Calculated properties

Lu4SnGeTe2 (I-4) | DFT-HSE06 | formation energy from the elements -0.64 eV atom⁻¹
Ru2RhCo5 (P3m1), Fe replacing Ru (site 1 of 2), 25% Fe-doped | DFT-r2SCAN | density of states within about 0.4 eV of the Fermi energy 0.967 states/eV per atom | spin polarization ratio near the Fermi energy -30.46 % | total magnetic moment per cell 22.15 μB | highest spin moment of any atom 2.975 μB
Sc5PtAu4 (P4/mmm), (101) surface, 6.6 Å film | DFT-PBEsol | theoretical E_gap 0.00 eV
SnSi4 (I-4m2) | GW (G₀W₀@HSE06) | theoretical widest band gap in the vicinity of the Fermi level 0.537 eV | theoretical ε(lowest unoccupied) − ε(highest occupied) 0.537 eV
CrPt5As (P4/mmm), Pd replacing Pt (12-fold site), on 1 of 20 sublattice sites | PBEsol+DMFT | largest long-lived d-shell local moment in the paramagnetic state 3.648 μB | instantaneous d-shell moment (maximum over sites) 3.859 μB
Pb3SnSe2Te2 (Cm), (010)-oriented surface, film thickness 4.4 Å | HISS | ionization potential 5.20 eV
In2Al2As3Sb (P3m1), Te replacing Sb, on 1 of 4 sublattice sites | DFT (LDA) (remark: doubtful: it includes the strain energy of another functional's geometry) | ΔE_sub 0.14 eV
Al3B2As5 (R3m), (11-20)-oriented surface, film thickness 7.5 Å | PET-OMAD-S (machine-learned potential) | E_surf 0.60 J m⁻²
Cs2TlMnCl6, (110) film, ≈8-Å-thick layer with the outermost Cl substituted by F, indices in the ordered crystal's lattice basis | HSEsol | highest spin moment of any atom 3.401 μB
Sc5CSe4 (I4/m), Cl replacing Se, on 1 of 12 sublattice sites | DFT-PBEsol | density of states within about 0.4 eV of the Fermi energy 0.480 states/eV per atom
Ba2MgB2S6 (C2/m) | DFT-HSE06 | shortest interatomic distance d_min 1.800 Å
Sn5Ge2Si5 (P3m1), Al replacing Si (site 5 of 5), on 1 of 15 sublattice sites | DFT-r2SCAN | a-axis length 4.190 Å | cell length c 20.93 Å | avg. dopant–NN distance (4 neighbors) 2.599 Å | relative variation of the volume per atom 0.338 %